Relaxed structures from a DFT study of Li on Ga's site next to O on N's site in GaN (P63mc)

They can include metastable forms, forms that only their symmetry keeps from distorting, and reference structures, such as a clean host or a free molecule. Many lattices were held, and may come from another functional. Learned potentials proposed many of the starting structures, and made any amorphous part.

A supercell with the defect (77 Ga, 1 Li, 77 N and 1 O atoms, charge -1), relaxed in r2SCAN:
156
Lattice="11.1438 -2.7574 5.1846 -1.592 -8.2721 10.3692 6.3679 -5.5148 -10.3692" pbc="T T T"
N 7.954 -6.425 -8.427
Ga 6.369 -7.349 -7.776
N 6.369 -7.354 -5.826
N 9.548 -7.35 -5.828
N 12.735 -7.358 -5.824
N 4.778 -4.594 -5.824
Ga 6.373 -9.193 -5.182
Ga 9.553 -9.188 -5.184
Ga 4.778 -6.434 -5.182
Ga 7.959 -6.433 -5.178
Ga 11.142 -6.431 -5.186
N 6.365 -9.191 -3.241
N 9.555 -9.193 -3.243
N 12.738 -9.192 -3.231
N 15.918 -9.192 -3.231
N 4.776 -6.432 -3.231
N 7.959 -6.44 -3.226
N 11.143 -6.437 -3.229
N 3.183 -3.675 -3.231
N 6.367 -3.676 -3.227
Ga 4.781 -10.102 -2.596
Ga 11.137 -10.112 -2.587
Ga 14.326 -10.112 -2.589
Ga 6.367 -7.36 -2.584
Ga 9.551 -7.364 -2.582
Ga 12.734 -7.355 -2.591
Ga 15.924 -7.352 -2.592
Ga 4.777 -4.594 -2.591
Ga 7.96 -4.598 -2.594
Ga 7.962 -10.105 -2.545
O 6.248 -12.935 -0.689
N 7.954 -10.049 -0.66
N 4.785 -10.118 -0.643
N 11.149 -10.109 -0.639
N 14.332 -10.107 -0.636
N 3.183 -7.354 -0.639
N 12.741 -7.352 -0.637
N 6.351 -7.339 -0.635
N 9.564 -7.346 -0.633
N 4.77 -4.589 -0.638
N 7.963 -4.603 -0.639
N 11.149 -4.593 -0.639
N 3.18 -1.824 -0.643
Ga 11.105 -11.964 -0.01
Ga 4.743 -11.93 0.009
Li 7.984 -11.936 0.001
Ga 14.329 -11.949 0.001
Ga 3.19 -9.193 -0.003
Ga 6.408 -9.206 -0.005
Ga 9.522 -9.222 -0.009
Ga 12.728 -9.197 0.001
Ga 4.773 -6.43 0.003
Ga 7.96 -6.447 -0.005
Ga 11.144 -6.437 0
Ga 14.329 -6.434 0
Ga 3.185 -3.667 -0.001
Ga 6.372 -3.683 0
Ga 9.551 -3.679 -0.005
Ga 1.591 -0.954 0.01
N 4.78 -11.955 1.942
N 9.554 -14.711 1.955
N 7.952 -11.954 2.011
N 11.147 -11.949 1.955
N 14.329 -11.948 1.956
N 3.186 -9.194 1.952
N 6.366 -9.185 1.955
N 9.553 -9.19 1.956
N 12.736 -9.19 1.956
N 1.591 -6.433 1.953
N 4.771 -6.431 1.955
N 7.96 -6.435 1.953
N 11.145 -6.432 1.956
N 3.179 -3.672 1.951
N 6.368 -3.681 1.954
N 9.55 -3.678 1.952
Ga 12.727 -12.863 2.588
Ga 6.403 -12.846 2.588
Ga 9.519 -12.849 2.566
Ga 4.789 -10.108 2.588
Ga 7.959 -10.148 2.567
Ga 11.136 -10.115 2.586
Ga 14.327 -10.109 2.59
Ga 3.182 -7.354 2.592
Ga 6.367 -7.358 2.587
Ga 9.549 -7.364 2.586
Ga 12.735 -7.354 2.592
Ga 1.592 -4.595 2.594
Ga 4.772 -4.592 2.59
Ga 7.957 -4.6 2.59
Ga 11.139 -4.597 2.591
Ga 3.188 -1.827 2.587
Ga 6.362 -1.836 2.587
N 14.323 -15.628 4.544
N 12.741 -12.869 4.547
N 1.594 -10.11 4.545
N 4.778 -10.112 4.542
N 11.145 -10.11 4.548
N 3.182 -7.352 4.543
N 9.551 -7.351 4.546
N 12.737 -7.351 4.547
N 6.366 -7.349 4.543
N 1.595 -4.598 4.543
N 4.775 -4.594 4.54
N 7.959 -4.596 4.545
N 11.139 -4.596 4.546
N 6.357 -12.875 4.559
N 9.564 -12.874 4.553
N 7.96 -10.099 4.554
Ga 12.725 -14.706 5.184
Ga 11.143 -11.952 5.183
Ga 4.781 -11.95 5.19
Ga 7.963 -11.949 5.161
Ga 3.189 -9.19 5.186
Ga 6.372 -9.189 5.185
Ga 9.547 -9.194 5.184
Ga 12.734 -9.192 5.183
Ga 1.597 -6.432 5.198
Ga 4.775 -6.433 5.187
Ga 7.956 -6.436 5.185
Ga 11.141 -6.442 5.185
Ga 6.364 -3.68 5.187
Ga 9.546 -3.679 5.187
N 12.737 -14.707 7.138
N 7.958 -11.949 7.133
N 11.146 -11.948 7.142
N 3.184 -9.194 7.127
N 6.364 -9.188 7.141
N 9.553 -9.19 7.142
N 4.776 -6.429 7.128
N 7.959 -6.434 7.138
N 11.143 -6.432 7.138
N 1.589 -6.435 7.15
Ga 0.003 -7.349 7.735
Ga 9.547 -12.868 7.771
Ga 12.737 -12.868 7.776
Ga 1.603 -10.106 7.774
Ga 4.771 -10.107 7.787
Ga 7.956 -10.11 7.772
Ga 11.144 -10.11 7.778
Ga 3.189 -7.353 7.825
Ga 9.549 -7.351 7.777
Ga 6.359 -7.348 7.787
N 4.783 -10.131 9.736
N 7.961 -10.111 9.731
N 11.146 -10.109 9.736
N 3.235 -7.391 9.71
N 9.558 -7.353 9.73
N 6.384 -7.347 9.735
Ga 11.146 -11.95 10.366
Ga 3.194 -9.154 10.364
Ga 6.361 -9.185 10.363
Ga 9.549 -9.189 10.366
N 11.143 -11.948 12.33
N 6.367 -9.191 12.322
N 9.549 -9.192 12.33
Ga 7.951 -10.112 12.958
